Simulation summary

C2H4 adsorbed on fluorinated monoclinic HfO2(001), with 7.6 bridging F per nm², coverage 0.95 per nm², intact; RPBE-D3//r2SCAN+rVV10 (remark: not checked against measurements; one of several forms of this termination; the surface is metastable, as it has a lower form); adsorption energy (negative if bound): -0.49 eV
gaseous ZnMe, name: methylzinc; ωB97M-V//ωB97X-D3(BJ); change in the cation's energy on relaxing from the neutral's geometry: -0.09 eV; change in the anion's energy on relaxing from the neutral's geometry: -0.03 eV
organosilica glass (SiCOH) with Si:CH3 = 3:1 (model composition Si30C10O55H30), reaction Si-CH3 + HCl → Si-Cl + CH4 of one molecule with one Si-CH3 bond, at one 1.84 Å bond picked as typical, with the attacked Si bonded to 3 O and 1 C, and the leaving C to 3 H and 1 Si at angles of 107°, 113° and 114° to the bond; rev-vdW-DF2 on r2SCAN+rVV10 geometries (remark: barely checked against measurements; the glass is a bond-switching model; probably about 0.2 eV too low, to judge by coupled cluster on molecules); transition-state energy (relative to the free gas and the empty glass): 1.76 eV; activation barrier (from the molecule's lowest state beside the bond): 2.16 eV
beta-silicon carbide, Sc_{C} center, charge +1, Sc relaxed off the site, like an interstitial beside a vacancy, no free-carrier scattering, 1e20 defects/cm³; PBEsol (partly with r2SCAN force constants) + T-matrix and Boltzmann transport (remark: the same calculation in r2SCAN missed its lab check on dopants that give free carriers; the defect's scattering is probably a little low; from a small supercell, whose images affect the defect strongly); mean phonon-defect scattering rate (2 THz): 0.69 ns⁻¹; mean phonon-defect scattering rate (3 THz): 4.7 ns⁻¹; mean phonon-defect scattering rate (4 THz): 24 ns⁻¹; mean phonon-defect scattering rate (6 THz): 370 ns⁻¹; mean phonon-defect scattering rate (8 THz): 220 ns⁻¹; mean phonon-defect scattering rate (12 THz): 220 ns⁻¹
Si–C bond cleavage in the SiC or SiCO cluster model Si(OH)F2-CH2SiH3 by F⁻ in aqueous solution, 3 further explicit waters, etchant at 1 mol/L, associative path; ωB97M-V/SMD//B3LYP-D4 (remark: this method missed its lab check); gas-phase electronic part of the Gibbs energy barrier at 25 °C: 9.6 kJ/mol; continuum solvation part of the Gibbs energy barrier at 25 °C: 59.7 kJ/mol; zero-point part of the Gibbs energy barrier at 25 °C: 4.9 kJ/mol; thermal enthalpy part of the Gibbs energy barrier at 25 °C: -6.3 kJ/mol; entropic (-TΔS) part of the Gibbs energy barrier at 25 °C: 70.0 kJ/mol
GaN (wurtzite), Sc content 50% of cation sites, stress-free, one quasi-random Ga24Sc24N48 cell, lowest unconstrained path found for polarization reversal in 48 formula units; r2SCAN+rVV10; volume per cation site (at the transition state): 24.84 Å³; c/a ratio (at the transition state): 1.386; calculated band gap (at the transition state): 1.98 eV
gas-phase dissociation Zr(SMe)4⁻ → Zr(SMe)3 + SMe⁻; ωB97M-V//ωB97X-D3(BJ) (remark: not checked against measurements); dissociation energy at 0 K: 3.20 eV
isolated neutral He–Xe diatomic system, lowest electronic state found, relative to the separate atoms; scalar-relativistic ωB97M-V (remark: the same calculation in r2SCAN missed its lab check on noble gases' repulsion below 80 eV); interaction energy (2.4 Å apart): 0.417 eV; interaction energy (2.6 Å apart): 0.201 eV; interaction energy (2.8 Å apart): 0.092 eV; interaction energy (3 Å apart): 0.039 eV; interaction energy (3.25 Å apart): 0.011 eV
amorphous oxide with a metal composition of In:Ga:Zn = 3:1:2, In atom (bonded to 6 O at 2.11 to 2.29 Å), defect-free, quenched sample 6; r²SCAN (remark: such values missed their lab check, which had only other elements; a learned potential made the glass); quadrupole coupling C_Q of ¹¹⁵In: -182 MHz; field-gradient asymmetry η: 0.61
gas-phase DEA channel SiCl2(NH3) + e⁻ → SiCl(NH3)⁻ (as loosely bound fragments) + Cl; r2SCAN-D4//ωB97X-D3(BJ) (remark: not checked against measurements); thermochemical threshold energy at 0 K: 3.73 eV
Si(111), with one Cl on each top Si atom, etch step Cl2(g) → Cl (held as an anion, near the surface but with no covalent bond to it) + Cl (on its neighbour Si and a further Si), with the surface's Si-Si parted (the first reaction of Cl2 near the Si-Si back bond of (*Si)3SiCl), 1.15 nm² cell; HSE06-D3(BJ)//r2SCAN+rVV10 with a CCSD(T) cluster correction (remark: not checked against measurements); adsorption energy before reaction (negative if bound): -0.14 eV; reaction energy (from the separated reactants to the product): 1.70 eV
formation of SiH3(CH3) and SiF2(OH)2 from H2O and SiF2(OH)(CH2SiH3) in aqueous solution, undissociated molecules at 1 mol/L in pure water, no explicit solvent; ωB97M-V/C-PCM//B3LYP-D4 (remark: checked against only a few measurements); Gibbs energy of reaction at 25 °C: -95.6 kJ/mol
the gas-phase reaction Mo((CH3)3CN)2(N(CH3)2)2 → MoH((CH3)3CN)2(N(CH3)2) + CH3NCH2; transition-state theory on r2SCAN-D4//PBE0-D3(BJ) with Lindemann falloff (remark: the same calculation in ωB97M-V missed its lab check on main-group rates); log10 of the rate constant in s⁻¹ (300 °C, in 100 Pa of N2): -4.8
t-phase HfO2 (P42/nmc) with 3.12% Sr (cation-site basis) and 1.56% compensating O vacancies (O-site basis), clamped to the polar phase's (001) plane at -2% biaxial strain, in its own lowest orientation, one quasi-random Hf31SrO63 cell; r²SCAN (remark: the same calculation in r2SCAN+rVV10 missed its lab check; the tetragonal cell is distorted, and is tetragonal only on average; linear only in small fields); mean static permittivity (at fixed strain): 28.5; static permittivity normal to the film (at fixed strain, with its fourfold axis in the film's plane): 34.8; lowest principal static permittivity (at fixed strain): 22.3; middle principal static permittivity (at fixed strain): 25.7; highest principal static permittivity (at fixed strain): 37.6
t-phase Hf0.5Zr0.5O2 (P42/nmc) with 6.25% Be (cation-site basis) and 3.12% compensating O vacancies (O-site basis), stress-free, one quasi-random Hf15Zr15Be2O62 cell; HSE06 (remark: the same calculation in r2SCAN+rVV10 missed its lab check; the tetragonal cell is distorted, and is tetragonal only on average; functionals disagree widely); mean static permittivity (at fixed strain): 23.5; lowest principal static permittivity (at fixed strain): 17.8; middle principal static permittivity (at fixed strain): 24.5; highest principal static permittivity (at fixed strain): 28.2
amorphous Si3N4 with 4.3 NH2 and 4.3 NH per nm², surface N atom (bonded to H and 2 Si; donating an H bond to N; 1.7 Å below the adsorbate-free surface's top heavy atom) beside reacted CF3COOH (split into C2F3O2 (on Si) and H (on N)), coverage 0.86 per nm²; r2SCAN+rVV10 (remark: one small patch, and a learned potential made the glass; the surface is metastable, as it has a lower form; other products may be lower); bond length N-H: 1.01 Å; shortest bond length N-Si: 1.69 Å; longest bond length N-Si: 1.71 Å; hydrogen-bond length from H to its acceptor (donated to N): 2.06 Å
the gas-phase reaction SiCl(CH3)3 + cyclo[CH2SiH2CH2SiH2] → Si(CH3)3(CH2SiH2CH2SiH2Cl), second reactant: a molecular model of a carbosilane ring of two Si; surface modeled: a low-k organosilicate; ωB97X-D3(BJ); Hirshfeld charge on the less positive Si at the reaction site in the product: 0.35 e; Hirshfeld charge on the more positive Si at the reaction site in the product: 0.38 e
amorphous oxide of Ga and Zn in the atomic ratio 5:1, O atom (bonded to 3 Ga; 3.20 Å from the defect) at interstitial H (charge -1; as a hydroxyl; nearest metals Ga at 2.3 Å, Zn at 2.8 Å, Ga at 3.0 Å, Ga at 3.1 Å and Ga at 3.1 Å); r²SCAN (remark: such values missed their lab check; a learned potential made the glass; metals trap two of the electrons, and in HSE06 such forms are almost never as stable as charge +1); quadrupole coupling C_Q of ¹⁷O: 5.09 MHz; field-gradient asymmetry η: 0.43
wurtzite Al0.67Sc0.33N carrying Ca on the cation sublattice at 4.17% site occupancy and O on the anion sublattice at 4.17% site occupancy, stress-free, one quasi-random Al30Sc16Ca2N46O2 cell, single domain; r2SCAN+rVV10; clamped-ion piezoelectric constant e33: -0.43 C/m²; internal-strain part of the piezoelectric constant e33: 3.32 C/m²; clamped-ion elastic constant C33: 346 GPa
isolated neutral Os–Pt diatomic system, lowest electronic state found, head-on collision, by centre-of-mass energy; scalar-relativistic LDA (remark: not checked against measurements); distance of closest approach (at 1000 eV): 0.774 Å; distance of closest approach (at 3000 eV): 0.587 Å
OH-terminated amorphous SiO2 (4.1 OH nm⁻²), dimethylbis(methylcyclopentadienyl)hafnium adsorbed on a full inhibitor layer of bis(dimethylamino)dimethylsilane (bound by SiMe2(NMe2)2 + H* → SiC4H12N* + C2H7N; 2.1 per nm²), less one molecule per cell,, 1.45 nm² cell; HSE06-D3(BJ)//r2SCAN+rVV10 (remark: not checked against measurements; one patch of a glass that a learned potential made; the reference layer relaxed to a lower form; the slab has a lower form); molecular adsorption energy (negative if bound): -1.02 eV
clean (100)-oriented TiC surface, reaction HfCl4 → HfCl3* + Cl* at a full inhibitor layer of butanethiol (bound by BuSH → C4H9S* + H*; 2.5 per nm²), 1.21 nm² cell; r2SCAN+rVV10 (remark: not checked against measurements; an unconfirmed saddle); transition-state energy (relative to the separated reactants): -1.57 eV; activation barrier (from the adsorbed state): 1.00 eV; shift of the transition-state energy by the inhibitor (inhibited less uninhibited surface, each at its best site): -0.48 eV
BN(C(CH3)(NCH3))(CH3) adsorbed on Ru(0001); RPBE//rev-vdW-DF2 (remark: the same calculation in rev-vdW-DF2 missed its lab check); formation energy (against BH3(g), NH3(g), CH4(g) and H2(g)): 3.03 eV
Ir (iridium) in No. 225, Os_{Ir} center; RPBE + defect scattering theory (remark: spin-orbit coupling would change it); residual resistivity in the dilute limit: 0.472 μΩ cm per at.%
Al(111) clean surface, reaction HfCl4 → HfCl3* + Cl* (dissociative adsorption), 1.10 nm² cell; rev-vdW-DF2//r2SCAN+rVV10 (remark: not checked against measurements); adsorption energy before reaction (negative if bound): -0.87 eV; reaction energy (from the separated reactants to the product): -0.62 eV
the reaction Ti(C6H6)2* → Ti(cyclo[CCHCHCHCHCH])(C6H6)* + H* on Si-terminated C54-TiSi2(111) precovered with 15.4 Si per nm², 1.82 nm² cell; harmonic transition-state theory on rev-vdW-DF2 (remark: this method missed its lab check on clean surfaces' barriers; the surface itself rearranges; the layer rearranges into a lower form than its reference; the barrier may be too high, as the path starts above the reactants' lowest state; the layer is metastable; the barrier may be too low, as DFT didn't follow the whole path); log10 of the backward rate constant in s⁻¹ (300 °C, per site at unit coverages): -4.7
ionizing collision of an electron with a free SiH(OH)3 molecule producing Si(OH)3 + H⁺ + 2e; ωB97M-V//ωB97X-D3(BJ) (remark: not checked against measurements); thermochemical threshold energy at 0 K: 17.61 eV
Mo(cyclo[C(CHCH3)CHCHCHCHCH]) adsorbed on Mo(321); RPBE//rev-vdW-DF2 (remark: the same calculation in rev-vdW-DF2 missed its lab check); formation energy (against Mo(s), CH4(g) and H2(g)): 7.98 eV
non-crystalline RuO2 skin on Ru(0001) carrying 3.8 OH groups per nm² (native oxide of ruthenium, modelled), reaction Ru(tmm)(CO)3 → Ru(tmm)(CO)2* + CO (Ru(tmm)(CO)3 = tricarbonyl(trimethylenemethane)ruthenium) at a full inhibitor layer of (dimethylamino)trimethylsilane (bound by SiMe3(NMe2) + H* → SiC3H9* + C2H7N; 2.5 per nm²), less one molecule per cell,, 1.57 nm² cell; optB88-vdW//r2SCAN+rVV10 (remark: not checked against measurements; from a constrained structure, not a true saddle; its electronic state is in doubt; one patch of a glass that a learned potential made; the true top may be higher); transition-state energy (relative to the separated reactants): 0.36 eV; activation barrier (from the adsorbed state): 1.00 eV; shift of the transition-state energy by the inhibitor (inhibited less uninhibited surface, each at its best site): 0.07 eV
gas-phase dissociation MoEtCl3⁻ → MoEtCl2 + Cl⁻; ωB97M-V//ωB97X-D3(BJ) (remark: not checked against measurements); dissociation energy at 0 K: 2.52 eV
SiH3(ads) → SiH2(ads) + H(ads) on the Cu(111) surface; rev-vdW-DF2 (remark: this method missed its lab check); activation barrier from the adsorbed reactant: 0.38 eV
wurtzite AlN in P63mc, O on N's site, charge 0, spin 1/2, about Cs symmetry, nucleus: Al with 3 N at 1.88 to 1.94 Å and 1 O at 2.03 Å, with the most spin, mean of 2 alike; DD-PBE0 on HSE06 geometries (remark: this charge is never the stable one; the isotropic part lacks core polarization); isotropic ²⁷Al hyperfine coupling a: 201 MHz; axial ²⁷Al hyperfine coupling b (A∥ = a + 2b): 16.6 MHz